First-principles data

With rev-vdW-DF2, we obtain for S1 Se1 Zr1 (R3m, #160) (4/4 superlattice) a mean atomic volume of 24.1 Å³ per atom.
Calculations on CaCe3Se2S2 (Cmmm) (1 + 1 superlattice) with PET-OMat-S (machine-learned potential) yield a mean atomic volume of 24.9 Å³ per atom.